Simulation summary

When an M-phase (P21/c) ZrO₂ (001) film with 6 layers of metal ions and vacuum on both sides (+3% in-plane biaxial strain, unpassivated) is calculated with r²SCAN+rVV10 (remark: not checked against measurements), the bulk stress σxx at the same strain (x along the 5.28 Å in-plane cell edge, tension positive) is 10.44 GPa, the normal stress in the film plane at 90° to the 5.28 Å cell edge for bulk material under identical strain (compression negative) is 12.40 GPa, the magnitude of the in-plane shear stress along the 5.28 Å cell edge in the bulk crystal at the same strain is 0.00 GPa, the diagonal component of the surface stress tensor along the 5.28 Å cell edge (tension positive) is -0.50 N/m, the surface stress σs perpendicular to the 5.28 Å cell vector (negative if compressive) is -0.47 N/m and the absolute shear surface stress along the 5.28 Å lattice vector is 4.46 N/m.

We ran r²SCAN+rVV10 on a free-standing (100) film of 6 cation layers cut from non-polar orthorhombic (Pbcn) HfO2 (indexed on a 4.9 × 5.7 × 5.2 Å cell, at +1.5% biaxial strain, bare) (remark: not checked against measurements) and found that its bulk stress σxx at the same strain (x along the 5.28 Å in-plane cell edge, tension positive) is 3.22 GPa, its normal stress in the film plane at 90° to the 5.28 Å cell edge for bulk material under identical strain (compression negative) is 2.31 GPa, its magnitude of the in-plane shear stress along the 5.28 Å cell edge in the bulk crystal at the same strain is 0.00 GPa, its diagonal component of the surface stress tensor along the 5.28 Å cell edge (tension positive) is -4.41 N/m, its surface stress σs perpendicular to the 5.28 Å cell vector (negative if compressive) is -1.37 N/m and its absolute shear surface stress along the 5.28 Å lattice vector is 0.00 N/m.